Computed values

- SnFeMnNb (F-43m, no. 216): SCAN formation energy -0.01 eV/atom
- ordered CaAuAs0.25P0.75 (Imm2, no. 44): DFT (PBEsol) calculated band gap 0.00 eV
- PtLaGe3 (I4mm, no. 107): PET-OMat-S (machine-learned potential) formation energy -0.76 eV/atom
- CdSrF4 (I41/a, no. 88): PBEsol+D3 (remark: doubtful: it includes the strain energy of another functional's geometry) formation energy -3.06 eV/atom